Computed values

* rock salt AlN with Lu on 4.17% of the cation sites, stress-free, one quasi-random Al46Lu2N48 cell: DFT (LDA) (remark: not checked against measurements) unit-cell parameter a 4.050 angstrom
* 3C-SiC, Ni substituting for C, q = +2, off-site relaxation to a geometry resembling Ni_i + neighboring vacancy, w/o free-carrier scattering: r²SCAN + T-matrix and Boltzmann transport (remark: this method missed its lab check on dopants that give free carriers; the defect's scattering is probably a little low; may not be converged in the phonon mesh; rough, as it's largely extrapolated to long waves) lattice thermal conductivity at 300 K for a defect concentration of 1 × 10²¹ cm⁻³ 64.8 W/(m·K)
* otherwise uncovered silicon (001) surface with 2×1 periodicity, reaction H* + H* → H2(g) (recombinative desorption) at the two atoms of one dimer (Si-H and Ge-H), cell cross-section 2.36 nm² parallel to the surface: transition-state theory on HSE06-D3(BJ)//r²SCAN+rVV10 (remark: r2SCAN+rVV10 missed its lab check on barriers; a higher saddle may lie on the way; other bonds change too; the surface rearranged as it relaxed) log10 of the rate coefficient for crossing the barrier, in s⁻¹, at 400 °C -1.2, log10 of the rate coefficient for crossing the barrier, in s⁻¹, at 600 °C 2.2, log10 of the rate coefficient for crossing the barrier, in s⁻¹, at 800 °C 4.3, log10 of the rate coefficient for crossing the barrier, in s⁻¹, at 1000 °C 5.8
* a-HfO2 (6.7 OH/nm²), reaction Ru(dmpd)2 → Ru(dmpd)* + dmpd* (Ru(dmpd)2 = bis(2,4-dimethylpentadienyl)ruthenium), cell footprint 1.19 nm²: ωB97M-V//r²SCAN+rVV10 (remark: not checked against measurements; one patch of a glass that a learned potential made; other bonds change too) energy change of reaction from isolated reactants to adsorbed products 0.98 eV
* Gd-doped m-Hf0.5Zr0.5O2 (P21/c), 12.5 cat% Gd, with 3.12% compensating O vacancies, epitaxially strained to the (001) plane of the polar phase at +2% biaxial strain, in its own lowest-energy orientation, single Hf14Zr14Gd4O62 SQS: r²SCAN+rVV10 ECN of Gd 6.6, average bond length of Gd 2.307 angstrom, ECN of Hf 6.4, average bond length of Hf 2.120 angstrom, ECN of Zr 6.5, average bond length of Zr 2.137 angstrom
* gas-phase reaction CH3C(CH2)CH3 → CH3C(CH2)CH2 + H: ωB97M-V//PBE0-D3(BJ) Δ_rH(298 K) 371.6 kJ/mol
* O-site N in amorphous Ga-Zn mixed oxide ([Ga]:[Zn] = 1:5), at an O site with original bond lengths of 1.82 and 1.84 Å (Ga–O) and 1.98 Å (Zn–O): HSE06 (relaxed in HSE06) (remark: a learned potential made the glass; not checked against measurements, and a related check on crystals missed; one site in one model) U_eff 1.07 eV
* gas-phase reaction Al(C2H5)2I → Al(C2H5)2 + I: a collision-limit estimate on PBE0-D3(BJ) with Lindemann falloff (remark: not checked against measurements) lg(k_upper / s⁻¹) at 300 °C, 100 Pa of N2 -15.9
* reaction Al(hfac)(CH3)* → Al(CH3)* + hfac* on Rh(111), hfac: hexafluoroacetylacetonate: r²SCAN+rVV10//rev-vdW-DF2 (remark: the same calculation in rev-vdW-DF2 missed its lab check; the slab's lower magnetic state isn't used) forward activation barrier from the adsorbed reactant 1.37 eV
* cubic intermetallic NiAl (Pm-3m, cubic), pulled along [100] under a steady isostatic pressure of 4 GPa, otherwise free to deform, stress and strain zeroed after pressurization: DFT-PBEsol true axial stress σ_t under 1% tensile strain 1.10 GPa, true axial stress σ_t under 2.5% tensile strain 2.50 GPa, true axial stress σ_t under 5% tensile strain 4.36 GPa, true axial stress σ_t under 7.5% tensile strain 5.87 GPa, true axial stress σ_t under 10% tensile strain 7.26 GPa, true axial stress σ_t under 12.5% tensile strain 8.47 GPa
* aqueous conversion of [Cu(C4H4O4)(H2O)5] (octahedral, doublet, ligand bound by 1 carboxyl O) to [Cu(C4H4O4)(H2O)2] (square planar, doublet, ligand bound by 2 carboxyl O), balanced by liquid water; ligand, in any protonation state: succinate: LC-ωPBE-D3(BJ)/SMD//B3LYP-D4 with no outer waters (remark: not checked against measurements) standard-state Gibbs free energy change (25 °C) -19.5 kJ/mol
* O3 on clean β-Ga2O3(010), 0.73 intact molecules per nm²: r²SCAN+rVV10 (remark: the program warned about an electronic state; the gap nearly closes, so it's sensitive to the cell and method; the surface is metastable, as it has a lower form) shortest O(adsorbate)-Ga(surface) bond length 1.95 angstrom, largest Δd(O-O) on adsorption 0.087 angstrom
* cubic nickel silicide NiSi2 (Fm-3m, cubic), free-standing (111) nanofilm (thickness 1.24 nm), 12 atomic planes, both surfaces ending in Si 0.78 Å above the adjacent Ni plane as cut, ordered F overlayer adsorbed on the upper surface at a coverage of 8 atoms nm⁻²: DFT (r2SCAN) relaxed interlayer distance between layers 1 and 2 from the top 0.892 angstrom, relaxed interlayer distance between layers 2 and 3 from the top 0.511 angstrom, relaxed interlayer distance between layers 3 and 4 from the top 1.707 angstrom
* a-InGaZnO (In:Ga:Zn = 2:1:1), O atom (bonded to 3 In and 1 Ga; to 2 In and 1 Ga without the defect; 2.71 Å from the defect) at interstitial H (charge -1; as a hydroxyl; nearest metals Ga at 2.5 Å, Ga at 2.6 Å, In at 2.7 Å, In at 2.7 Å and In at 2.8 Å): HSE06 on r²SCAN geometries (remark: such values missed their lab check; a learned potential made the glass; metals trap two of the electrons, and in HSE06 such forms are almost never as stable as charge +1; includes a lasting rearrangement of the glass) NQCC C_Q for ¹⁷O -2.19 MHz
* the reaction CO2* → CO* + O* on Si-terminated CoSi2(111) precovered with 3.6 CO per nm², 1.12 nm² cell: RPBE//rev-vdW-DF2 (remark: not checked against measurements) reaction energy at infinite separation of the adsorbed species 0.36 eV
* cubic Ta (Im-3m, cubic), silicon atoms randomly occupying tantalum lattice sites, defect-to-lattice-site ratio 3.0:100: DFT-PBEsol minimum Si–Si nearest-neighbor distance 3.21 angstrom, shortest Si–Ta distance 2.69 angstrom, minimum Ta–Ta nearest-neighbor distance 2.77 angstrom
* O-site N in amorphous In-Ga mixed oxide ([In]:[Ga] = 2:1), charge -1, as a nitride ion, with N bonded to In at 2.10 Å, In at 2.13 Å, In at 2.14 Å, In at 2.16 Å: DFT (r2SCAN) (remark: a learned potential made the glass) harmonic frequency of the defect's highest localized mode with the host clamped 665 1/cm, QTAIM charge of that N atom -1.53 e
* interstitial O in the subsurface of Al/Ir-terminated IrAl(110), O coverage 9.8 atoms/nm² (5 per cell), most weakly bound atom at its most stable subsurface site within 2.15 Å of the surface, the rest staying adsorbed: rev-vdW-DF2 maximum displacement of a substrate atom due to all O atoms in the supercell 1.05 angstrom, host-lattice strain energy per cell due to all O atoms 3.73 eV
* gas-phase ligand-exchange reaction WO2Cl2 + Si2H6 → WH(O)2Cl + SiH3SiH2Cl: CCSD(T)//ωB97X-D3(BJ) (remark: not checked against measurements; its basis overbinds saddles with such heavy atoms, so the barrier is probably too low) ΔH‡(298 K) relative to separated reactants on the singlet surface 99.9 kJ/mol
* cubic intermetallic Al3Sc (Pm-3m, cubic), V_Al–N complex: PBEsol on rescaled r²SCAN geometries (remark: not checked against measurements) base-10 logarithm of the number of vacancies per host atom needed to bind half of the nitrogen atoms at 100 °C -8.9, base-10 logarithm of the number of vacancies per host atom needed to bind half of the nitrogen atoms at 400 °C -5.2, base-10 logarithm of the number of vacancies per host atom needed to bind half of the nitrogen atoms at 800 °C -3.5
* CaPdSn2 (Cmcm), r2SCAN structure, axes a < c < b: DFT-PBEsol average carrier speed at the Fermi level 7.90 ×10⁵ m/s
* gaseous GeCl(NH2)⁺, doublet, cation of: amidochlorogermanium: ωB97X-D3(BJ) zero-point energy E_ZP 0.727 eV, lowest harmonic vibrational wavenumber 178 1/cm, max. harmonic vib. freq. 3666 1/cm
* InGaZnO4 in a low-density amorphous state at 5.24 g/cm³, O atom (bonded to 3 In and 1 Zn; 2.65 Å from the defect) at an O vacancy holding one H (charge +1; as H on metal; the missing O was bonded to 2 In and 2 Zn; nearest metals In at 2.2 Å, Zn at 2.3 Å, Zn at 3.2 Å, In at 3.3 Å and Ga at 3.5 Å): DFT (r2SCAN) (remark: such values missed their lab check; a learned potential made the glass; includes a lasting rearrangement of the glass; the sign means little, as η is near 1) NQCC C_Q for ¹⁷O 1.84 MHz, asymmetry η_Q of the quadrupole coupling tensor 0.93
* third transition state in the aqueous cleavage of the In-O bond of [In(OH)3-OSi(OH)3]⁻ (a cluster model of a silicate of In) by HF with H3O⁺, 3 further explicit waters, etchant at 1 mol/L, its parts already together, a path on which the metal first binds the new group; at this point: In-O breaks: ωB97M-V/SMD//B3LYP-D4 In-O WBO (bond to leaving group) 0.05, q_IAO(central In) 1.63 e, leaving O atom charge (IAO) -0.90 e
* the aqueous cleavage of the Si-O bond of Si(OCH2CH3)3-OCH2CH3 by acid hydrolysis with H3O⁺, 3 further explicit waters, etchant at 1 mol/L, associative path: ωB97M-V/SMD//B3LYP-D4 (remark: this method missed its lab check; the change with temperature is unreliable; probably too high, as the hydronium must stay beside the bond) Gibbs free energy barrier at 80 °C (largest rise from the reactants or any preceding minimum) 89.7 kJ/mol, log10 of the Eyring rate constant per bond (s⁻¹) at 80 °C and 1 M etchant -0.4, Gibbs free energy barrier at 160 °C (largest rise from the reactants or any preceding minimum) 105.7 kJ/mol, log10 of the Eyring rate constant per bond (s⁻¹) at 160 °C and 1 M etchant 0.2
* AlMe3 adsorbed on Si(111), with one OH on each top Si atom, 0.87 intact molecules per nm²: RPBE-D3//r²SCAN+rVV10 (remark: not checked against measurements; an idealized termination; counts from the monomer, though the vapour can be largely dimers) electronic adsorption energy ΔE_ads, exothermic negative -0.89 eV
* CH3CO* → CH3C* + O* on the Al-terminated RuAl(100) surface: rev-vdW-DF2 (remark: this method missed its lab check) forward activation barrier from the adsorbed reactant 0.67 eV
* bare TiN(100): r²SCAN on r²SCAN+rVV10 geometries E_vac − E_F 2.71 eV
* gas-phase dissociative ionization e⁻ + InH(OEt) → InH⁺ + OEt + 2 e⁻: B2GP-PLYP-D3(BJ)//ωB97X-D3(BJ) (remark: not checked against measurements; a structure keeps a stray imaginary mode) reaction threshold energy from thermochemistry at 0 K 9.79 eV
* nitrogen vacancy near the Al2O3/GaN(0001) interface, d = 3.5 Å from interface 2 into GaN, (000-1) N-face of GaN abutting Al2O3, NN: 4 Ga: hybrid DFT (HSE06) (remark: one site in one model) spin-only total magnetic moment of the supercell, charge state -1 0.00 μB, smallest Ga-Ga interatomic distance across the vacant site (charge state -1) 2.67 angstrom
* MgO (Fm-3m), vacancy of Mg next to a vacancy of Mg, in its lowest form at each charge: HSEsol (remark: the pair may not be bound; not checked against measurements) trap level E_t − E_v (3−/2−) 2.00 eV, pressure derivative of the (-2/-3) level position above the valence-band maximum 23 meV/GPa, pressure dependence of the (-2/-3) level depth below E_C, d(E_C − E_T)/dP 41 meV/GPa
* gaseous Ir(hfac)(cod), name: (1,5-cyclooctadiene)(hexafluoroacetylacetonato)iridium: PBE0-D3(BJ)//ωB97X-D3(BJ) (remark: not checked against measurements) vertical ionization energy 7.50 eV, adiabatic IE 7.36 eV, EA (vertical) 1.35 eV, adiabatic electron affinity 1.79 eV, anion VDE 2.10 eV